DFT results

HSE06 ΔSCF on r²SCAN+rVV10 geometries predicts that a Si atom (in H6NSi3; bonded to 2 H and N, and to N of the surface; Si-N 1.72 Å, Si-surface N 1.69 Å) of reacted trisilylamine (split into H6NSi3 (on N and Si) and 3 × H (on Si)) on bare β-Si3N4(0001) (coverage 0.67 per nm²) (remark: its lab check passed, but had no case like this; the surface is metastable, as it has a lower form; other products may be lower) has a Si 2p3/2 BE (vs. E_vac of the adsorbate-free surface, one-point calibration to experiment) of 108.03 eV and a Si 2p3/2 core-level shift with respect to the substrate line of 1.22 eV.

PBEsol ΔSCF on r²SCAN+rVV10 geometries predicts that a Si atom (in C4H10NSi; bonded to N and 2 C, and to 2 Ti of the surface) of reacted SiMe2(NMe2)2 (split into C4H10NSi (on Ti), 2 × H (on Ti) and C2H6N (on Ti)) on bare Ti(0001) (coverage 0.84 per nm²) (remark: its lab check passed, but had no case like this; other products may be lower) has a Si 2p3/2 binding energy (referenced to the Fermi level, calibrated to one measured line) of 100.23 eV.

PBEsol ΔSCF on r²SCAN+rVV10 geometries gives a Si atom (in Cl3Si; bonded to 3 Cl, and to Ge of the surface) of the adsorbed product of the step Ge-H* + SiCl4 → Ge-SiCl3* + HCl on 2×1-reconstructed Ge(100) slab with both atoms of every dimer singly H-terminated (coverage 0.78 × 10¹⁴ cm⁻²) (remark: its lab check passed, but had no case like this; the product may have lower forms) a Si 2p3/2 BE (vs. E_vac of the adsorbate-free surface, one-point calibration to experiment) of 106.79 eV.

PBEsol ΔSCF on r²SCAN+rVV10 geometries predicts that a Si atom (in BrSi; bonded to Br, and to 4 Co of the surface) of reacted SiBr4 (split into BrSi (on Co) and 3 × Br (on Co)) on uncovered (0001) face of cobalt (coverage 1.19 × 10¹⁴ cm⁻²) (remark: its lab check passed, but had no case like this; other products may be lower) has a Si 2p3/2 binding energy (referenced to the Fermi level, calibrated to one measured line) of 99.76 eV.

RPBE ΔSCF on r²SCAN+rVV10 geometries gives a surface Si atom (bonded to 4 Ni, and to N of the adsorbate; level with the adsorbate-free surface's top heavy atom) beside intact adsorbed pyrrole on clean NiSi(010) surface (indexed in Pnma with b as the shortest axis) (coverage 0.89 × 10¹⁴ cm⁻²) (remark: its lab check passed, but had no case like this; the thin slab distorts; the surface is metastable, as it has a lower form) a Si 2p3/2 binding energy (referenced to the Fermi level, calibrated to one measured line) of 99.90 eV and a Si 2p3/2 core-level shift with respect to the substrate line of 0.22 eV.

HSE06 ΔSCF on r²SCAN+rVV10 geometries predicts that a Si atom (bonded to 2 H, and to O and Hf of the surface) of intact adsorbed SiH2 on hydroxylated m-HfO2(-111) with terminal and bridging OH coverages of 2.3 and 2.3 nm⁻² (coverage 0.76 × 10¹⁴ cm⁻²) (remark: its lab check passed, but had no case like this) has a Si 2p3/2 BE (vs. E_vac of the adsorbate-free surface, one-point calibration to experiment) of 104.99 eV.

RPBE ΔSCF on r²SCAN+rVV10 geometries predicts that a surface Si atom (bonded to 2 Si and 3 Ti, and to N of the adsorbate; 0.1 Å below the adsorbate-free surface's top heavy atom) beside intact adsorbed NH on clean (001) face of TiSi2 in the C54 structure (coverage 0.64 × 10¹⁴ cm⁻²) (remark: its lab check passed, but had no case like this; the thin slab distorts; the surface is metastable, as it has a lower form) has a Si 2p3/2 binding energy (referenced to the Fermi level, calibrated to one measured line) of 99.82 eV and a Si 2p3/2 core-level shift with respect to the substrate line of 0.74 eV.

r²SCAN ΔSCF on r²SCAN+rVV10 geometries predicts that a Si atom (bonded to H and 3 C) of intact adsorbed SiHMe3 on amorphous Al2O3 with 7.2 F per nm² (coverage 0.90 per nm²) (remark: its lab check passed, but had no case like this; one small patch, and a learned potential made the glass; the surface is metastable, as it has a lower form) has a Si 2p3/2 BE (vs. E_vac of the adsorbate-free surface, one-point calibration to experiment) of 106.99 eV.

r²SCAN ΔSCF on r²SCAN+rVV10 geometries gives a surface Si atom (bonded to H, Si and Ge, and to N of the adsorbate; level with the adsorbate-free surface's top heavy atom) beside reacted Al(NMe2)3 (inserted into a surface Ge-Si bond) on Si0.5Ge0.5(100)-2×1 with 1 ML of H (one on every dimer atom) (coverage 0.82 × 10¹⁴ cm⁻²) (remark: its lab check passed, but had no case like this; one random arrangement of the alloy; other products may be lower) a Si 2p3/2 BE (vs. E_vac of the adsorbate-free surface, one-point calibration to experiment) of 105.01 eV, a Si 2p3/2 core-level shift with respect to the substrate line of 1.06 eV, an initial-state contribution to the Si 2p3/2 core-level shift relative to the substrate peak of 0.62 eV and a relaxation contribution to the Si 2p3/2 chemical shift with respect to the substrate peak of 0.44 eV.

r²SCAN ΔSCF on r²SCAN+rVV10 geometries predicts that a surface Si atom (bonded to 3 O, and to O of the adsorbate; 2.4 Å below the adsorbate-free surface's top heavy atom) beside reacted O3 (turned into ClO3 (with Cl from the slab, on Si)) on α-cristobalite SiO2(101) with 4.9 Cl per nm² (coverage 0.61 per nm²) (remark: its lab check passed, but had no case like this; other products may be lower) has a Si 2p3/2 BE (vs. E_vac of the adsorbate-free surface, one-point calibration to experiment) of 108.97 eV, a Si 2p3/2 core-level shift with respect to the substrate line of -0.07 eV, an initial-state contribution to the Si 2p3/2 core-level shift relative to the substrate peak of -0.02 eV and a relaxation contribution to the Si 2p3/2 chemical shift with respect to the substrate peak of -0.05 eV.

r²SCAN ΔSCF on r²SCAN+rVV10 geometries gives a surface Si atom (bonded to N and 2 Si, and to F of the adsorbate; 1.6 Å below the adsorbate-free surface's top heavy atom) beside reacted XeF2 (split into Xe (with no bond to the surface) and 2 × F (on Si)) on NH2/H-terminated Si(100)-(2×1) (one of each per dimer, all NH2 on the same side of the dimer row) (coverage 0.85 × 10¹⁴ cm⁻²) (remark: its lab check passed, but had no case like this; other products may be lower) a Si 2p3/2 BE (vs. E_vac of the adsorbate-free surface, one-point calibration to experiment) of 104.88 eV, a Si 2p3/2 core-level shift with respect to the substrate line of 1.64 eV, an initial-state contribution to the Si 2p3/2 core-level shift relative to the substrate peak of 0.85 eV and a relaxation contribution to the Si 2p3/2 chemical shift with respect to the substrate peak of 0.79 eV.

r²SCAN ΔSCF on r²SCAN+rVV10 geometries gives a surface Si atom (bonded to H and 3 C; level with the adsorbate-free surface's top heavy atom) beside reacted PH3 (split into PH2 (on C) and H (on Si)) on bare 4H-SiC(11-20) (coverage 0.93 × 10¹⁴ cm⁻²) (remark: its lab check passed, but had no case like this; other products may be lower) a Si 2p3/2 BE (vs. E_vac of the adsorbate-free surface, one-point calibration to experiment) of 105.39 eV, a Si 2p3/2 core-level shift with respect to the substrate line of -0.15 eV, an initial-state contribution to the Si 2p3/2 core-level shift relative to the substrate peak of -0.42 eV and a relaxation contribution to the Si 2p3/2 chemical shift with respect to the substrate peak of 0.27 eV.

PBEsol ΔSCF on r²SCAN+rVV10 geometries predicts that a surface Si atom (bonded to 3 Co and 2 Si, and to Cl of the adsorbate; level with the adsorbate-free surface's top heavy atom) beside reacted GaCl3 (split into Cl2Ga (on Co and Si) and Cl (on Co and Si)) on clean Si-Co-Si trilayer-terminated CoSi2(111) (coverage 0.91 × 10¹⁴ cm⁻²) (remark: its lab check passed, but had no case like this; other products may be lower) has a Si 2p3/2 binding energy (referenced to the Fermi level, calibrated to one measured line) of 99.84 eV and a Si 2p3/2 core-level shift with respect to the substrate line of 0.26 eV.

r²SCAN ΔSCF on r²SCAN+rVV10 geometries gives a Si atom (bonded to 4 O) of intact adsorbed Si(OEt)4 on bare Cu(111) (coverage 0.67 per nm²) (remark: its lab check passed, but had no case like this) a Si 2p3/2 binding energy (referenced to the Fermi level, calibrated to one measured line) of 103.05 eV.

PBEsol ΔSCF on r²SCAN+rVV10 geometries predicts that a Si atom (in H8NSi3; bonded to 2 H and N, and to O of the surface) of reacted trisilylamine (split into H8NSi3 (on Ga and O) and H (on Ga)) on bare (010) β-Ga2O3 (coverage 0.73 × 10¹⁴ cm⁻²) (remark: its lab check passed, but had no case like this; the surface is metastable, as it has a lower form; other products may be lower) has a Si 2p3/2 BE (vs. E_vac of the adsorbate-free surface, one-point calibration to experiment) of 107.76 eV.

PBEsol ΔSCF on r²SCAN+rVV10 geometries predicts that a Si atom (in Cl3Si; bonded to 3 Cl, and to O of the surface) of the adsorbed product of the step Si2Cl6 → SiCl3* + SiCl3* (SiCl3 = trichlorosilyl) on Ru(0001) with a quarter monolayer of atomic oxygen adsorbed at hcp hollows in a (2×2) arrangement (coverage 0.99 × 10¹⁴ cm⁻²) (remark: its lab check passed, but had no case like this; the product may have lower forms) has a Si 2p3/2 binding energy (referenced to the Fermi level, calibrated to one measured line) of 102.20 eV.